La6N5F (space group C2/m) by r2SCAN meta-GGA => minimum La–N interatomic distance 2.51 angstrom, minimum La–F interatomic distance 2.73 angstrom
Ca2IrPt3Si4 (space group P-4m2) by r2SCAN meta-GGA => minimum Pt–Si interatomic distance 2.42 angstrom, minimum Ir–Si interatomic distance 2.45 angstrom, minimum Ca–Pt interatomic distance 3.13 angstrom
Sr2Fe2Ge2C (space group C2/m) by r2SCAN meta-GGA => minimum Fe–C interatomic distance 1.79 angstrom, minimum Fe–Ge interatomic distance 2.40 angstrom, minimum Sr–C interatomic distance 2.82 angstrom
BaSr4Al5Sn (space group P-6m2) by r2SCAN meta-GGA => first-neighbor distance r(Al–Al) 2.71 angstrom, minimum Ba–Sn interatomic distance 3.39 angstrom, minimum Sr–Al interatomic distance 3.39 angstrom
Ti3GaH (space group Pm-3m) by r2SCAN meta-GGA => minimum Ti–H interatomic distance 2.02 angstrom, minimum Ti–Ga interatomic distance 2.85 angstrom
BaCu2F6 (space group P2_1/m) by r2SCAN meta-GGA => minimum Cu–F interatomic distance 1.88 angstrom, minimum Ba–F interatomic distance 2.65 angstrom
GdTc3O12 (space group R3c) by r2SCAN meta-GGA => minimum Tc–O interatomic distance 1.68 angstrom, minimum Gd–O interatomic distance 2.27 angstrom
GdBi3O4Br4 (space group P4mm) by r2SCAN+rVV10 => minimum Gd–O interatomic distance 2.28 angstrom, minimum Bi–O interatomic distance 2.31 angstrom, minimum Bi–Br interatomic distance 3.16 angstrom, minimum Gd–Br interatomic distance 3.16 angstrom
YPt3Al9 (space group R32) by r2SCAN meta-GGA => minimum Pt–Al interatomic distance 2.41 angstrom, minimum Y–Al interatomic distance 3.09 angstrom
CuMo2O7 (space group P2/c) by r2SCAN meta-GGA => minimum Mo–O interatomic distance 1.72 angstrom, minimum Cu–O interatomic distance 1.89 angstrom
Zr2NbGe2 (space group P4/mbm) by r2SCAN meta-GGA => first-neighbor distance r(Ge–Ge) 2.56 angstrom, minimum Zr–Ge interatomic distance 2.71 angstrom, minimum Nb–Ge interatomic distance 2.74 angstrom
Ca2FeSi2 (space group C2/m) by r2SCAN meta-GGA => minimum Fe–Si interatomic distance 2.45 angstrom, first-neighbor distance r(Si–Si) 2.49 angstrom, minimum Ca–Si interatomic distance 2.95 angstrom
Ac3I2O10 (space group I4/mmm) by r2SCAN meta-GGA => minimum I–O interatomic distance 1.87 angstrom, minimum Ac–O interatomic distance 2.67 angstrom
CaZn2(AsO4)2 (space group P-1) by r2SCAN meta-GGA => minimum As–O interatomic distance 1.66 angstrom, minimum Zn–O interatomic distance 1.92 angstrom, minimum Ca–O interatomic distance 2.32 angstrom
Tm2Os3Ga10 (space group P4/mbm) by r2SCAN meta-GGA => minimum Os–Ga interatomic distance 2.61 angstrom, first-neighbor distance r(Ga–Ga) 2.62 angstrom, minimum Tm–Ga interatomic distance 2.90 angstrom
Y4CuPSe2 (space group P2/m) by r2SCAN meta-GGA => minimum Y–P interatomic distance 2.80 angstrom, minimum Y–Cu interatomic distance 2.82 angstrom, minimum Y–Se interatomic distance 2.91 angstrom
Sr2Rh3Sn (space group R-3m) by r2SCAN meta-GGA => minimum Rh–Sn interatomic distance 2.70 angstrom, minimum Sr–Rh interatomic distance 3.12 angstrom
Li2PdI6 (space group P-31m) by r2SCAN+rVV10 => minimum Pd–I interatomic distance 2.71 angstrom, minimum Li–I interatomic distance 2.90 angstrom
Zr3Bi2Sb (space group Cmcm) by r2SCAN+rVV10 => minimum Zr–Bi interatomic distance 2.90 angstrom, minimum Zr–Sb interatomic distance 2.95 angstrom
Ca2RhIr3As4 (space group P-4m2) by r2SCAN meta-GGA => minimum Ir–As interatomic distance 2.42 angstrom, minimum Rh–As interatomic distance 2.52 angstrom, minimum Ca–As interatomic distance 3.22 angstrom
RbKAgAs (space group Ama2) by r2SCAN+rVV10 => minimum Ag–As interatomic distance 2.54 angstrom, minimum K–As interatomic distance 3.44 angstrom, minimum Rb–K interatomic distance 3.47 angstrom
Ca3PdGe3 (space group Cmcm) by r2SCAN meta-GGA => first-neighbor distance r(Ge–Ge) 2.61 angstrom, minimum Pd–Ge interatomic distance 2.61 angstrom, minimum Ca–Ge interatomic distance 3.05 angstrom
In2NpCl6 (space group P4_2/mnm) by r2SCAN+U => minimum Np–Cl interatomic distance 2.61 angstrom, minimum In–Cl interatomic distance 3.11 angstrom
PbSn3Cl8 (space group Pm-3m) by r2SCAN+rVV10 => minimum Sn–Cl interatomic distance 2.98 angstrom, minimum Pb–Cl interatomic distance 3.00 angstrom
C18H18N4O6 (space group P1) by r2SCAN+rVV10 => first-neighbor distance r(C–C) 1.38 angstrom
Li2ClF (space group P4/nmm) by r2SCAN meta-GGA => minimum Li–F interatomic distance 1.92 angstrom, minimum Li–Cl interatomic distance 2.53 angstrom
NaLi3ZnTeO6 (space group C2) by r2SCAN meta-GGA => minimum Te–O interatomic distance 1.93 angstrom, minimum Li–O interatomic distance 2.06 angstrom, minimum Zn–O interatomic distance 2.07 angstrom, minimum Na–O interatomic distance 2.24 angstrom
hexagonal Mg2Ni (space group P6_222) by r2SCAN meta-GGA => first-neighbor distance r(Ni–Ni) 2.58 angstrom, minimum Mg–Ni interatomic distance 2.63 angstrom
FrKAuSb (space group P2_1/m) by r2SCAN+rVV10 => minimum Au–Sb interatomic distance 2.65 angstrom, minimum K–Sb interatomic distance 3.62 angstrom, minimum Fr–Au interatomic distance 3.69 angstrom
C6H7IN2S (space group P-1) by r2SCAN+rVV10 => minimum H–N interatomic distance 1.02 angstrom, minimum C–H interatomic distance 1.08 angstrom, minimum C–N interatomic distance 1.32 angstrom, first-neighbor distance r(C–C) 1.38 angstrom, minimum C–S interatomic distance 1.68 angstrom, minimum H–I interatomic distance 2.46 angstrom
Sc3PtGaAl2Ge2 (space group Amm2) by r2SCAN meta-GGA => minimum Pt–Al interatomic distance 2.56 angstrom, minimum Al–Ge interatomic distance 2.58 angstrom, minimum Ga–Ge interatomic distance 2.62 angstrom, minimum Sc–Pt interatomic distance 2.77 angstrom
Zr5Ga2Sb2 (space group Cmce) by r2SCAN meta-GGA => first-neighbor distance r(Ga–Ga) 2.65 angstrom, minimum Zr–Ga interatomic distance 2.80 angstrom, minimum Zr–Sb interatomic distance 2.95 angstrom